DFT results

Task: estimate the DFT-r2SCAN result for B2 ScRu (space group Pm-3m).
Answer: net magnetic moment μ 0.00 Bohr magnetons per atom